First-principles data

* V_N+O near the SiO2-on-Si3N4 interface, 1.8 Å into the amorphous Si3N4 from interface 1: TASK (remark: one site in one model; the same calculation in HSE06 missed its lab check) defect level (+1/-1) above E_V of a-Si3N4 2.04 eV